DFT results

HfO2 [Pca21], C on O's site next to La on Hf's site, charge 0, spin 1/2, on the O site with 4 Hf at a mean 2.18 Å, about C1 symmetry, nucleus: Hf with 7 O at 1.99 to 2.61 Å and 1 C at 2.14 Å, 2.14 Å from the atom with the most spin
functional: HSE06
remark: the electron may be partly the host's own; the isotropic part lacks core polarization
isotropic ¹⁷⁷Hf hyperfine coupling a: -17.4 MHz
axial ¹⁷⁷Hf hyperfine coupling b (A∥ = a + 2b): 1.01 MHz